calcium fluosilicate (CaSiF6) [R-3, #148]
functional: DD-RSH-CAM
calculated E_g (direct): 15.37 eV

double perovskite Ba2ScSbO6
functional: DFT-r2SCAN
minimum optical phonon frequency ω_min at the Γ point (imaginary modes negative): 120.5 cm-1
ε_∞ (isotropic average): 4.199
long-wavelength index of refraction (isotropic average): 2.049
birefringence n_∥ − n_⊥ relative to the optic axis: 0.000